Calculated properties

[r²SCAN+rVV10] Rb2TiPdAs2 (rubidium titanium palladium arsenide) (space group P-4m2): calculated smallest direct band-gap energy Eg,dir = 0.20 eV
[PBE0] TaO(PO4) (space group P4/nmm): calculated smallest direct band-gap energy Eg,dir = 6.80 eV, ρ = 5.80 g/cm3
[DFT-HSE06] Ba16Re6O37 (barium rhenium oxide) (space group C2/m): calculated smallest direct band-gap energy Eg,dir = 2.58 eV
[DFT-HSE06] BaMnAsF (space group P4/nmm): calculated smallest direct band-gap energy Eg,dir = 1.86 eV
[DFT-HSE06] RbPbIBr2 (space group P4/mbm): calculated smallest direct band-gap energy Eg,dir = 2.14 eV
[HSE06+D3] RbNbOCl4 (space group C2): calculated smallest direct band-gap energy Eg,dir = 3.82 eV, ρ = 3.30 g/cm3, E_hull (compound itself excluded from the hull) = 2 meV/atom
[r²SCAN+rVV10] ordered W0.5Mo0.5O3 (space group Pc): calculated smallest direct band-gap energy Eg,dir = 2.30 eV
[DFT-HSE06] CsGaO2 (cesium gallium oxide) (space group Pbca): calculated smallest direct band-gap energy Eg,dir = 4.99 eV
[DFT-HSE06] CuC4N3 (space group Pmn21): calculated smallest direct band-gap energy Eg,dir = 3.79 eV
[DFT-HSE06] DyOBr (space group P4/nmm) (remark: 4f levels left out): calculated smallest direct band-gap energy Eg,dir = 5.64 eV
[DFT-HSE06] RbCd4As3 (rubidium cadmium arsenide) (space group R-3m): calculated smallest direct band-gap energy Eg,dir = 0.06 eV
[r²SCAN+rVV10] SbF3 (space group P21/m): calculated smallest direct band-gap energy Eg,dir = 5.46 eV